- bare Ru(0001), reaction HfCp(OMe)3 → C8H13HfO3* + H* (by C-H scission; HfCp(OMe)3 = (cyclopentadienyl)trimethoxohafnium) at a full inhibitor layer of aniline (bound by aniline → C6H6N* + ½ H2; 1.9 per nm²), less one molecule per cell,, 1.57 nm² cell: r2SCAN+rVV10 atoms-in-molecules (AIM) charge of the reacting Ru atom at the transition state 0.05 e, atoms-in-molecules (AIM) charge of the reacting C atom at the transition state -0.26 e, atoms-in-molecules (AIM) charge of the reacting H atom at the transition state 0.01 e
- BH3 adsorbed on Ni(111): r2SCAN+rVV10//rev-vdW-DF2 (remark: the same calculation in rev-vdW-DF2 missed its lab check on binding energies) adsorption free energy in the harmonic approximation at 200 °C and 10 Pa -1.38 eV, adsorption free energy in the harmonic approximation at 300 °C and 10 Pa -1.13 eV, adsorption free energy in the harmonic approximation at 400 °C and 10 Pa -0.88 eV
- InGaZnO4 (amorphous, quench rate = 270 K/ps), Ga atom (neighbours O at 1.85, 1.87, 1.96 and 2.06 Å; H at 1.67 Å; nearest metal Zn at 2.82 Å; 1.67 Å from the defect) at interstitial H (charge -1; as H on metal; nearest metals Ga at 1.7 Å, Ga at 1.8 Å, Ga at 2.5 Å, In at 2.8 Å and Ga at 3.2 Å): LAK ΔSCF on r2SCAN geometries (remark: not checked against measurements; a learned potential made the glass; usually not the lowest form at this charge; includes a lasting rearrangement of the glass; without the cell's charged background, about 0.2 eV higher per unit of positive charge) core-electron binding energy shift ΔCEBE of Ga 2p from the Ga mean in the defect-free film -0.63 eV
- slab model of the orthorhombic Pca21 Hf0.5Zr0.5O2 (011) surface (free-standing, 8 cation layers), P_s along c, interleaved Hf and Zr atomic layers, double-sided H2O adsorption, 1 per side per 37 Å² cell: LDA on r2SCAN+rVV10 geometries (remark: not checked against measurements; includes the effect of the field from its faces' net charge; it may have no barrier to the lower form; only metastable) slab energy in excess of the bulk crystal and free H2O at 0 K, divided by the total area of both surfaces 0.962 J m-2, energy measured from the monoclinic (P21/c) bulk and a reservoir of free H2O at 0 K 324.6 meV per cation
- an O vacancy in amorphous Ga-Zn oxide (Ga:Zn = 2:1), 168-atom sample no. 2: HSE06 (relaxed in HSE06) (remark: a learned potential made the glass; not checked against measurements) migration energy for long-range transport measured from the global-minimum site, charge state +2 1.70 eV
- the gas-phase dissociation IrF2Cl⁺ → IrF2⁺ + Cl: ωB97M-V//ωB97X-D3(BJ) (remark: not checked against measurements; a ground state's spin is unsure) dissociation energy (T = 0 K) 2.60 eV
- gas-phase reaction Zr(NMe2)3(NEtMe) → ZrH(NMe2)3 + MeN=CHMe: CCSD(T)//PBE0-D3(BJ) (remark: not checked against measurements) ΔH(298 K) of reaction 172.7 kJ/mol
- SiF3 adsorbate on the Co/Si-terminated CoSi(100) facet: optB88-vdW//rev-vdW-DF2 (remark: the same calculation in rev-vdW-DF2 missed its lab check) formation energy relative to HF(g), SiH4(g) and H2(g) -5.09 eV
- clean (100) face of silicon with p(2×2)-ordered buckled dimers, band of the antisymmetric Si-C stretch of CH3 bonded to Si (mixed with the rock of CH3 bonded to Si; one mode per cell) at the reacting site after the step SiMe3(NMe2) → SiMe3* + NMe2*, in-plane cell area of 1.2 nm²: rev-vdW-DF2 (remark: the product may have lower forms) average bond length for the stretching mode 1.887 angstrom
- ZnO (zinc monoxide), Cu_Zn–N_O complex, 0 charge state, S = 1, near-C1 symmetry: HSE06 total copper spin population 0.78 electrons, total nitrogen spin population 0.78 electrons, total oxygen spin population 0.32 electrons, total zinc spin population 0.12 electrons
- Al in Fm-3m, B migration by the interstitial mechanism, under 1 bar each of B2H6 and H2, as if the solution stayed dilute and no compound formed: r2SCAN + harmonic transition-state theory (remark: this method missed its lab check on diffusivities) log₁₀[Φ/(atoms m⁻¹ s⁻¹)] at 100 °C -5.5, log₁₀[Φ/(atoms m⁻¹ s⁻¹)] at 400 °C 9.6
- an SnS-type monolayer of SnTe, at +2% strain along the armchair axis with the other axis held, relaxed from a polar start: PBEsol with spin-orbit coupling (remark: not checked against measurements) calculated bandgap 0.39 eV
- wurtzite-type CoO(0001) surface with a bridging OH coverage of 5.7 nm⁻² (model of the native oxide of Co), reaction Ru(tmm)(CO)3 → Ru(tmm)(CO)2* + CO (Ru(tmm)(CO)3 = tricarbonyl(trimethylenemethane)ruthenium) at a full inhibitor layer of acetylacetone (enol) (bound by Hacac + OH* → C5H7O2* + H2O; 2.8 per nm²), less one molecule per cell,, A = 1.40 nm² per cell: optB88-vdW//r2SCAN+rVV10 (remark: not checked against measurements; from a constrained structure, not a true saddle; this method nearly closes the oxide's gap) saddle-point energy relative to the isolated reactants 0.87 eV, activation barrier relative to the adsorbed state 1.66 eV, transition-state destabilization by the inhibitor (positive if raised), inhibited minus uninhibited surface at their respective best sites 0.24 eV
- Pb1 Rh1 in P6/mmm, No. 191, after r2SCAN structural relaxation: PBEsol + Boltzmann transport with a constant mean free path (remark: the same calculation in r2SCAN missed its lab check; so anisotropic that a polycrystal's value can lie far from the mean) ordinary R_H at 295 K (H ∥ a, low-field limit, negative if electron-like) 0.153 ×10⁻¹⁰ m³/C, low-field ordinary Hall coefficient R_H at 295 K for B ∥ c -23.1 ×10⁻¹⁰ m³/C, directional mean of the ordinary Hall coefficient for ω_cτ ≪ 1 at 295 K (R_H < 0 for electrons) -7.61 ×10⁻¹⁰ m³/C
- the reaction CH3C(CH)O* → CH3CCH* + O* on Mo(110): harmonic transition-state theory on optB88-vdW//rev-vdW-DF2 (remark: the same calculation in rev-vdW-DF2 missed its lab check on barriers) 200 °C forward rate constant, log10(k/s⁻¹) 12.0, 300 °C forward rate constant, log10(k/s⁻¹) 12.2, 400 °C forward rate constant, log10(k/s⁻¹) 12.3, log10 of the reverse rate constant in s⁻¹ at 300 °C, per site at unit coverages -8.1
- bare HfO2(-111) slab of the monoclinic polymorph, reaction Hf(NMe2)4 → Hf(NMe2)3* + NMe2* (dissociative adsorption), A = 1.31 nm² per surface cell: HSE06-D3(BJ)//r2SCAN+rVV10 (remark: not checked against measurements; other bonds change too) energy of reaction, from isolated reactants to product -3.28 eV
- a-Ga-Zn-O (cation ratio Ga:Zn = 1:2), Ga atom (with a share of the trapped electrons; neighbours O at 1.86, 1.88 and 2.12 Å; nearest metal Zn at 2.49 Å; 1.48 Å from the defect) at an O vacancy (charge 0; the missing O was bonded to 1 Ga and 2 Zn; nearest metals Zn at 1.4 Å, Ga at 1.5 Å, Zn at 2.2 Å, Ga at 3.2 Å and Ga at 3.5 Å): r2SCAN ΔSCF (remark: not checked against measurements; a learned potential made the glass) core-electron binding energy shift ΔCEBE of Ga 2p from the Ga mean in the defect-free film -0.45 eV
- atomic O on the Pd(100) surface, 1.6 O atoms/nm², most stable site: rev-vdW-DF2 (remark: this method missed its lab check on pure metals) adsorption energy of O relative to H2O(g) − H2(g) (negative = exothermic) 0.94 eV
- one N atom on free-standing graphene with a six-atom hole (one ring) whose 6 rim atoms are replaced by N: r2SCAN+rVV10 (remark: r2SCAN+rVV10 missed the one such barrier measured; the atom falls into the opening, which then holds it; a hop in from further out wasn't calculated; leaving the opening costs more; changing places with one of the sheet's atoms may be far easier) activation energy for crossing the sheet from the site where it lands 0.00 eV
- amorphous form of AlOF, reaction Al(Me2amd)* + F* + H(Me2amd)(g) → Al(Me2amd)2* + HF(g) (Me2amd = N,N'-dimethylacetamidinate) at a top Al atom (originally bonded to 4 F and 2 O), restructured surface, 1.39 nm² supercell: rev-vdW-DF2//r2SCAN+rVV10 (remark: not checked against measurements; a state may be metastable; one site of one small amorphous model) ΔE_uptake of the ligand 1.55 eV
- MgO in the rock-salt structure with Be occupying 1 of the 16 Mg sites in the cell, (001) film at -1% biaxial strain, space group Cm, pseudocubic axes a ≤ b, single domain at 0 K and fixed strain: GGA-PBEsol (remark: not checked against measurements; r2SCAN+rVV10 missed a lab check of how strain shifts anatase's soft mode; r2SCAN+rVV10 misses the rise in permittivity seen in real (Be,Mg)O films) out-of-plane induced polarization at 1 MV/cm (softer sense) 0.93 μC cm⁻², volumetric energy storage density (ESD) at 1 MV/cm across the film thickness in the softer bias polarity 0.47 J/cm³
- ZrB2 in P6/mmm, AlB2-type structure, in shear on (10-11) along [-12-10], other stresses relaxed: r²SCAN length of the most stretched Zr–B bond at 0% shear strain 2.549 angstrom, length of the most stretched Zr–B bond at 1.4% shear strain 2.564 angstrom, length of the most stretched Zr–B bond at 3.5% shear strain 2.589 angstrom, length of the most stretched Zr–B bond at 7% shear strain 2.632 angstrom, length of the most stretched Zr–B bond at 10.5% shear strain 2.682 angstrom, length of the most stretched Zr–B bond at 14% shear strain 2.734 angstrom
- gas-phase dissociation Ta(NtBu)(NH2)⁻ → Ta(NtBu)⁻ + NH2: ωB97M-V//ωB97X-D3(BJ) (remark: not checked against measurements) dissociation energy (T = 0 K) 4.48 eV
- amorphous-phase Ga2O3, O atom (bonded to 4 Ga; to 3 Ga without the defect; 3.56 Å from the defect) at an O vacancy holding two H (charge +2; as one H on metal and a hydroxyl; the missing O was bonded to 3 Ga; nearest metals Ga at 1.8 Å, Ga at 1.8 Å, Ga at 2.6 Å, Ga at 3.1 Å and Ga at 3.5 Å): r²SCAN (remark: not checked against measurements; a learned potential made the glass; without the cell's charged background, about 0.2 eV higher per unit of positive charge; with the core hole its sign may differ) O 1s XPS binding energy shift (initial-state approximation) referenced to the mean of all O sites in the defect-free film 0.98 eV, defect-induced initial-state shift in the O 1s binding energy of the same atom 0.89 eV